First-principles data

Formula  Space group  Functional  Remark  Relative energy vs. the P213 polymorph [meV per atom]
CoSi (cobalt monosilicide)  F-43m, #216  DFT-LDA  doubtful: it includes the strain energy of another functional's geometry  1114